Computed values

bare zinc-blende ZnS(110), etch step *Zn + *SH + HBr(g) → *Zn-Br + H2S(g) (HBr turning SH into H2S; once the site has reacted with 1 HBr), 1.22 nm² supercell by r2SCAN+rVV10 (remark: the saddle may be that of another motion) → net Bader charge on the reacting S atom at the saddle point -0.10 e, net Bader charge on the reacting Br atom at the saddle point -0.64 e, net Bader charge on the reacting H atom at the saddle point 0.12 e